Simulation summary

one Zn atom on substrate-free monolayer 1H-MoSe2 with one vacant Mo site was studied in HSE06+rVV10 on r²SCAN+rVV10 geometries (remark: the same calculation in r2SCAN+rVV10 missed its lab check), where its E_ads at the most favorable site, referenced to the isolated atom, positive for binding equals 3.50 eV, its relative energy of the permeation transition state (reference: isolated atom) equals -3.50 eV, its most favourable site energy, adatom on the perfect sheet taken as zero equals -3.27 eV and its saddle-point energy for permeation through the sheet, relative to an adatom on the pristine sheet equals -3.27 eV. single Zn atom on freestanding GaSe monolayer with one Se vacancy in the top Se layer was studied in rev-vdW-DF2 on r²SCAN+rVV10 geometries (remark: the same calculation in r2SCAN+rVV10 missed its lab check; may not be converged; a lower state that displaces an atom of the sheet isn't counted), where its E_ads at the most favorable site, referenced to the isolated atom, positive for binding equals 0.47 eV and its most favourable site energy, adatom on the perfect sheet taken as zero equals -0.35 eV. The C-N pair (interstitial C and interstitial N) in CuAl2 (I4/mcm) (θ phase structure, 96-site supercell) was studied in RPBE on rescaled r²SCAN geometries (remark: not checked against measurements), where its E_bind for the most energetically favourable geometry found (positive if bound) equals 0.213 eV. Within r²SCAN+rVV10, single manganese adatom on suspended monolayer PtSe2 (1T polytype) without defects (remark: this method missed its lab check; may not be converged) is found to have an E_ads at the most favorable site, referenced to the isolated atom, positive for binding of 2.58 eV, a relative energy of the permeation transition state (reference: isolated atom) of -1.02 eV, a relative energy of the deepest site (zero: Mn atom in its bulk) of 0.87 eV and a transition-state energy for passing through the sheet, relative to bulk Mn of 2.43 eV. one Cu atom on suspended graphene with a V2 defect whose 4 dangling-bond atoms are exchanged alternately for N and O was studied in RPBE on r²SCAN+rVV10 geometries (remark: the same calculation in r2SCAN+rVV10 missed its lab check), where its E_ads at the most favorable site, referenced to the isolated atom, positive for binding equals 1.58 eV, its relative energy of the permeation transition state (reference: isolated atom) equals -1.52 eV, its most favourable site energy, adatom on the perfect sheet taken as zero equals -1.68 eV and its saddle-point energy for permeation through the sheet, relative to an adatom on the pristine sheet equals -1.62 eV. The interstitial B-B pair in Cu (copper) (Fm-3m) (108-site cell, d(B–B) = 3.96 Å, 1 host neighbor in common, CN(B–Cu) = 6 for each) was studied in RPBE on rescaled r²SCAN geometries (remark: not checked against measurements; the lone B has another site of nearly the same energy; the interaction reaches far, so further shells and periodic images may matter; may not be converged with the k-mesh), where its binding energy (positive for attraction) equals 0.101 eV. Within RPBE on r²SCAN+rVV10 geometries, one Nb atom on a free-standing octahedral (1T) ZrS2 monolayer missing one S atom from its upper face (remark: the same calculation in r2SCAN+rVV10 missed its lab check) is found to have an E_ads at the most favorable site, referenced to the isolated atom, positive for binding of 5.09 eV, a relative energy of the permeation transition state (reference: isolated atom) of -3.18 eV, a most favourable site energy, adatom on the perfect sheet taken as zero of -0.17 eV and a saddle-point energy for permeation through the sheet, relative to an adatom on the pristine sheet of 1.74 eV. 1T-SnS2 monolayer, free-standing, with adjacent upper-face and lower-face S vacancies at minimum separation and one Al atom was studied in RPBE on r²SCAN+rVV10 geometries (remark: the same calculation in r2SCAN+rVV10 missed its lab check), where its E_ads at the most favorable site, referenced to the isolated atom, positive for binding equals 3.14 eV, its relative energy of the permeation transition state (reference: isolated atom) equals -1.41 eV, its most favourable site energy, adatom on the perfect sheet taken as zero equals 0.05 eV and its saddle-point energy for permeation through the sheet, relative to an adatom on the pristine sheet equals 1.78 eV. single Mg atom on freestanding 1H-MoSe2 monolayer with an Se divacancy formed by removing the top and bottom Se atoms of one column was studied in RPBE on r²SCAN+rVV10 geometries (remark: the same calculation in r2SCAN+rVV10 missed its lab check), where its E_ads at the most favorable site, referenced to the isolated atom, positive for binding equals 0.70 eV, its relative energy of the permeation transition state (reference: isolated atom) equals 1.66 eV, its most favourable site energy, adatom on the perfect sheet taken as zero equals -0.68 eV and its saddle-point energy for permeation through the sheet, relative to an adatom on the pristine sheet equals 1.67 eV. one Ti atom on free-standing monolayer h-BN with a 21.8° tilt boundary of pentagons and heptagons, with N-N bonds was studied in HSE06+rVV10 on r²SCAN+rVV10 geometries (remark: the same calculation in r2SCAN+rVV10 missed its lab check), where its E_ads at the most favorable site, referenced to the isolated atom, positive for binding equals 2.96 eV and its most favourable site energy, adatom on the perfect sheet taken as zero equals -2.27 eV. one Cu atom on free-standing pristine monolayer 1T-PtS2 was studied in RPBE on r²SCAN+rVV10 geometries (remark: the same calculation in r2SCAN+rVV10 missed its lab check), where its E_ads at the most favorable site, referenced to the isolated atom, positive for binding equals 1.28 eV and its relative energy of the permeation transition state (reference: isolated atom) equals 1.11 eV. 1T-TiS2 monolayer, free-standing, with adjacent upper-face and lower-face S vacancies at minimum separation and one Sn atom was studied in HSE06+rVV10 on r²SCAN+rVV10 geometries (remark: the same calculation in r2SCAN+rVV10 missed its lab check; includes a lasting relaxation of the sheet; the empty opening is metastable), where its E_ads at the most favorable site, referenced to the isolated atom, positive for binding equals 3.41 eV, its relative energy of the permeation transition state (reference: isolated atom) equals -1.77 eV, its most favourable site energy, adatom on the perfect sheet taken as zero equals -0.26 eV and its saddle-point energy for permeation through the sheet, relative to an adatom on the pristine sheet equals 1.37 eV. one Mn atom on unsupported perfect graphene was studied in HSE06+rVV10 on r²SCAN+rVV10 geometries (remark: the same calculation in r2SCAN+rVV10 missed its lab check; may not be converged), where its E_ads at the most favorable site, referenced to the isolated atom, positive for binding equals 0.03 eV and its relative energy of the permeation transition state (reference: isolated atom) equals 9.23 eV. Within r²SCAN+rVV10, one scandium atom on an unsupported 1H-phase MoSe2 monolayer with one selenium vacancy on the upper side (remark: this method missed its lab check) is found to have an E_ads at the most favorable site, referenced to the isolated atom, positive for binding of 5.30 eV, a relative energy of the permeation transition state (reference: isolated atom) of -1.47 eV, a relative energy of the deepest site (zero: Sc atom in its bulk) of -1.10 eV, a transition-state energy for passing through the sheet, relative to bulk Sc of 2.73 eV, a most favourable site energy, adatom on the perfect sheet taken as zero of -3.29 eV and a saddle-point energy for permeation through the sheet, relative to an adatom on the pristine sheet of 0.53 eV. free-standing monolayer 1H-MoS2 with three empty S columns encircling one ring and one adsorbed Zr atom was studied in rev-vdW-DF2 on r²SCAN+rVV10 geometries (remark: the same calculation in r2SCAN+rVV10 missed its lab check), where its E_ads at the most favorable site, referenced to the isolated atom, positive for binding equals 7.83 eV, its relative energy of the permeation transition state (reference: isolated atom) equals -5.35 eV, its most favourable site energy, adatom on the perfect sheet taken as zero equals -4.42 eV and its saddle-point energy for permeation through the sheet, relative to an adatom on the pristine sheet equals -1.94 eV. one K atom on free-standing graphene with a divacancy was studied in rev-vdW-DF2 on r²SCAN+rVV10 geometries (remark: the same calculation in r2SCAN+rVV10 missed its lab check), where its E_ads at the most favorable site, referenced to the isolated atom, positive for binding equals 2.17 eV, its relative energy of the permeation transition state (reference: isolated atom) equals 4.97 eV, its most favourable site energy, adatom on the perfect sheet taken as zero equals -0.92 eV and its saddle-point energy for permeation through the sheet, relative to an adatom on the pristine sheet equals 6.21 eV. Within HSE06+rVV10 on r²SCAN+rVV10 geometries, 1T-PtS2 monolayer, free-standing, with adjacent upper-face and lower-face S vacancies at minimum separation and one W atom (remark: the same calculation in r2SCAN+rVV10 missed its lab check; the empty opening is metastable; a lower state that displaces an atom of the sheet isn't counted) is found to have an E_ads at the most favorable site, referenced to the isolated atom, positive for binding of 6.29 eV. Within r²SCAN+rVV10, one Au atom on a perfect, vacancy-free 1H-WS2 ML sheet (freestanding) (remark: this method missed its lab check) is found to have an E_ads at the most favorable site, referenced to the isolated atom, positive for binding of 0.97 eV, a relative energy of the permeation transition state (reference: isolated atom) of 6.18 eV, a relative energy of the deepest site (zero: Au atom in its bulk) of 2.85 eV and a transition-state energy for passing through the sheet, relative to bulk Au of 9.99 eV. Within rev-vdW-DF2 on r²SCAN+rVV10 geometries, a single Sb adatom on suspended graphene containing a triple vacancy (remark: the same calculation in r2SCAN+rVV10 missed its lab check) is found to have an E_ads at the most favorable site, referenced to the isolated atom, positive for binding of 5.12 eV, a relative energy of the permeation transition state (reference: isolated atom) of -3.03 eV, a most favourable site energy, adatom on the perfect sheet taken as zero of -4.94 eV and a saddle-point energy for permeation through the sheet, relative to an adatom on the pristine sheet of -2.85 eV. 1T-HfSe2 monolayer, free-standing, with adjacent upper-face and lower-face Se vacancies at minimum separation and one Ru atom was studied in r²SCAN+rVV10 (remark: this method missed its lab check; the empty opening is metastable), where its E_ads at the most favorable site, referenced to the isolated atom, positive for binding equals 6.79 eV, its relative energy of the permeation transition state (reference: isolated atom) equals -5.27 eV, its relative energy of the deepest site (zero: Ru atom in its bulk) equals -0.12 eV, its transition-state energy for passing through the sheet, relative to bulk Ru equals 1.40 eV, its most favourable site energy, adatom on the perfect sheet taken as zero equals -2.46 eV and its saddle-point energy for permeation through the sheet, relative to an adatom on the pristine sheet equals -0.93 eV. Within r²SCAN+rVV10, a lone Al atom on free-standing graphene with a six-atom hole made by deleting a single ring (remark: this method missed its lab check) is found to have an E_ads at the most favorable site, referenced to the isolated atom, positive for binding of 6.48 eV, a relative energy of the deepest site (zero: Al atom in its bulk) of -2.75 eV and a most favourable site energy, adatom on the perfect sheet taken as zero of -5.41 eV. single nickel adatom on suspended monolayer SnS2 (1T polytype) without defects was studied in rev-vdW-DF2 on r²SCAN+rVV10 geometries (remark: the same calculation in r2SCAN+rVV10 missed its lab check), where its E_ads at the most favorable site, referenced to the isolated atom, positive for binding equals 4.61 eV and its relative energy of the permeation transition state (reference: isolated atom) equals -2.49 eV. single Sn atom on freestanding 1H-MoS2 monolayer with an S divacancy formed by removing the top and bottom S atoms of one column was studied in HSE06+rVV10 on r²SCAN+rVV10 geometries (remark: the same calculation in r2SCAN+rVV10 missed its lab check), where its E_ads at the most favorable site, referenced to the isolated atom, positive for binding equals 3.47 eV and its most favourable site energy, adatom on the perfect sheet taken as zero equals -2.31 eV. Within rev-vdW-DF2 on r²SCAN+rVV10 geometries, one Cr atom on free-standing monolayer 1H-WSe2 with a vacancy of one W and three of its Se neighbours (cut from the upper face) (remark: the same calculation in r2SCAN+rVV10 missed its lab check) is found to have an E_ads at the most favorable site, referenced to the isolated atom, positive for binding of 4.55 eV, a relative energy of the permeation transition state (reference: isolated atom) of -4.35 eV, a most favourable site energy, adatom on the perfect sheet taken as zero of -3.66 eV and a saddle-point energy for permeation through the sheet, relative to an adatom on the pristine sheet of -3.46 eV.